{"formula": "CsNaMoCl6", "sg": "P312", "xc": "SevenNet-0 (machine-learned potential)", "remark": "doubtful: it relaxed to a cell whose proportions differ from the given one's by over 8%; without LO-TO splitting", "top zone-centre optical mode [cm-1]": 279}
{"formula": "BaSb2As2O11", "sg": "R-3m", "xc": "MACE-MPA-0 (machine-learned potential)", "remark": "without LO-TO splitting", "top zone-centre optical mode [cm-1]": 960}
{"formula": "SnTaAsO6", "sg": "P312", "xc": "HSE06 hybrid DFT", "remark": "without LO-TO splitting", "top zone-centre optical mode [cm-1]": 793}
{"formula": "Ge3Si2", "sg": "R-3m", "case": "+4.5% biaxial strain in (0001), no Poisson relaxation", "xc": "Tersoff (force field)", "remark": "without LO-TO splitting", "top zone-centre optical mode [cm-1]": 428}
{"formula": "Cr2Pt3", "sg": "I4/mmm", "case": "on the lattice of V2Pt3", "xc": "PET-OMat-S (machine-learned potential)", "remark": "without LO-TO splitting", "top zone-centre optical mode [cm-1]": 256}
{"formula": "V2WMo", "sg": "Fm-3m", "case": "at 3 GPa", "xc": "SevenNet-0 (machine-learned potential)", "remark": "without LO-TO splitting", "top zone-centre optical mode [cm-1]": 169}
{"formula": "RbCl2F", "sg": "P4/mmm", "xc": "vdW-DF-C09", "remark": "without LO-TO splitting", "top zone-centre optical mode [cm-1]": 433}
{"formula": "In2AlGaSe4", "sg": "I-42m", "xc": "HSE06 hybrid DFT", "remark": "without LO-TO splitting", "top zone-centre optical mode [cm-1]": 398}
{"formula": "LaCu2Zn2", "sg": "I4/mmm", "case": "+1% (110) biaxial strain", "xc": "HSE06 hybrid DFT", "remark": "without LO-TO splitting", "top zone-centre optical mode [cm-1]": 172}
{"formula": "pyrite-type SnO2", "sg": "Pa-3", "xc": "r2SCAN meta-GGA", "remark": "without LO-TO splitting", "top zone-centre optical mode [cm-1]": 656, "measured": "SnO2 (rutile, P42/mnm): highest zone-centre phonon 776 cm⁻¹ (B2g Raman)"}
{"formula": "Mg3Zn2O5", "sg": "R-3m", "xc": "rigid-ion Morse (force field)", "remark": "without LO-TO splitting", "top zone-centre optical mode [cm-1]": 722}
{"formula": "HfZrMoCu", "sg": "P4mm", "xc": "HSE06 hybrid DFT", "remark": "without LO-TO splitting", "top zone-centre optical mode [cm-1]": 222}